DFT results

[DFT (PBE)] ordered Si0.5Ge0.5 (P3m1): lattice constant a = 3.962 Å, lattice constant c = 9.710 Å, density = 3.802 g/cm³, mean distance to the nearest neighbour = 2.417 Å
[PBE+D3(BJ)] BiTe (P-3m1), +2.4% biaxial strain in the (0001) plane: lattice constant a = 4.532 Å, lattice constant c = 23.20 Å, density = 8.130 g/cm³, mean distance to the nearest neighbour = 3.123 Å, shortest distance from Te to its first shell of neighbours = 3.094 Å, longest distance from Te to its first shell of neighbours = 3.271 Å; vs lab value: unstrained BiTe (P-3m1): a = 6.47 Å (298 K); unstrained BiTe (tsumoite, P-3m1): density 8.23 g/cm³
[DFT (PBEsol)] rock-salt TiN (Fm-3m): lattice constant a = 4.205 Å, density = 5.529 g/cm³, mean distance to the nearest neighbour = 2.102 Å, shortest distance from Ti to its first shell of neighbours = 2.102 Å, longest distance from Ti to its first shell of neighbours = 2.102 Å; vs lab value: a = 4.23 Å, density 5.3 g/cm³
[r2SCAN meta-GGA] La2CH2 (I-4m2), at 8 GPa: lattice constant a = 3.830 Å, lattice constant c = 14.31 Å, density = 4.619 g/cm³, mean distance to the nearest neighbour = 2.283 Å, shortest distance from H to its first shell of neighbours = 2.253 Å, longest distance from H to its first shell of neighbours = 2.328 Å
[DFT-LDA] CsCl-type ruthenium monosilicide (Pm-3m): lattice constant a = 2.899 Å, density = 8.801 g/cm³, mean distance to the nearest neighbour = 2.511 Å; vs lab value: a = 2.9 Å (α, CsCl type), density 8.5 g/cm³ (β, B2)
[DFT (PBE)] Bi2TiS6 (Fdd2), +0.75% biaxial strain in the (001) plane: lattice constant a = 7.427 Å, lattice constant b = 17.12 Å, lattice constant c = 20.52 Å, density = 3.353 g/cm³, mean distance to the nearest neighbour = 2.250 Å, shortest distance from Bi to its first shell of neighbours = 2.509 Å
[DFT (PBE)] SiO2 (C2/c), -1.6% biaxial strain in the (010) plane: lattice constant a = 8.809 Å, lattice constant b = 4.972 Å, lattice constant c = 8.834 Å, density = 2.226 g/cm³, mean distance to the nearest neighbour = 1.629 Å, shortest distance from O to its first shell of neighbours = 1.622 Å; vs lab value: unstrained SiO2 (hexagonal): density 2650 kg/m³, or 2.65 g/cm³ (298 K)
[DFT (PBEsol)] Zn2MgO3 (Imm2): lattice constant a = 3.234 Å, lattice constant b = 9.664 Å, lattice constant c = 4.529 Å, density = 4.763 g/cm³, mean distance to the nearest neighbour = 1.967 Å, shortest distance from Mg to its first shell of neighbours = 1.961 Å